Calculated properties

| Compound | Case | Theory | Remark | Net Ir growth per cycle (400 °C) [atoms/nm²] |
|---|---|---|---|---|
| thermal ALD of Ir on Ir(111) using sequential pulses of CpIr(cod), O3 and H2 | doses: 10 Pa for 2 s then 100 Pa for 10 s then 100 Pa for 10 s, with 5 s purges, cod: 1,5-cyclooctadiene | a mean-field microkinetic model on rev-vdW-DF2 (worse than guessing on published processes) | this model missed its lab check; the model has no sink for the precursor's carbon, so any that stays limits growth; etching; that may be false, as this functional puts deposition too far uphill; etching may be this functional's error | -0.36 |